According to rVV10, CH4N2Se (Pmc21) has an average volume per atom of 11.8 Å³/atom. According to r²SCAN+D3(BJ)-ATM, C16H10ZnN4S4 (No. 5) ((010) biaxial strain, ε = +1%) has an average volume per atom of 12.2 Å³/atom. At the DFT-r2SCAN level, Ni5Al3 (Cmmm) shows an average volume per atom of 11.3 Å³/atom. According to DFT-HSE06, Cs2AgSnBr5Cl (No. 107) has a D(E) averaged from about 0.2 eV below to about 0.2 eV above EF of 0.135 states/eV per atom, a Hill-averaged shear modulus GH of 9.58 GPa, a polycrystalline Young's modulus (Hill) of 25.30 GPa, an elastic stiffness constant C11 of 35.45 GPa, an elastic stiffness constant C12 of 19.29 GPa and an elastic stiffness constant C13 of 16.35 GPa. At the PET-MAD-S 1.6 (machine-learned potential) level, Ag2Ga2Se3S (No. 42) shows a formation energy per atom of -0.42 eV atom⁻¹. At the r²SCAN50 level, LiAuCl2 (No. 166) shows a calculated min. direct gap of 7.915 eV. At the DFT-PBEsol level, Be2GeSiAs4 (No. 1) shows a calculated bandgap energy of 0.00 eV. According to SevenNet-l3i5 (machine-learned potential), CrRh6Ag (No. 123) has a lowest q = 0 optical phonon frequency ν_opt (minus sign if imaginary) of 98.29 1/cm. According to PET-OMat-S (machine-learned potential), Fe6GaGe (No. 187) has a Hill-averaged shear modulus GH of 64.37 GPa, a polycrystalline Young's modulus (Hill) of 164.3 GPa, an elastic stiffness constant C11 of 227.6 GPa, an elastic stiffness constant C12 of 91.85 GPa, an elastic stiffness constant C13 of 54.85 GPa and an elastic stiffness constant C33 of 245.6 GPa. At the DFT-r2SCAN level, In2Al3As3Sb2 (No. 44) shows a formation energy per atom of -0.38 eV atom⁻¹. At the DFT (LDA) level, ordered In0.6Al0.4P (No. 160) ((11-20) biaxial strain, ε = -1%) shows a hole conductivity effective mass (directional harmonic mean) of 0.234 m_0. According to DFT-PBEsol, BaSrCa4P2As2 (No. 107) has a formation energy per atom of -0.98 eV atom⁻¹.